Formula, Space group, System, Functional, Computed VBM–CBM gap [eV]
Al2PSb, No. 160, -2% [0001] uniaxial strain, HSE06@PBE, 1.02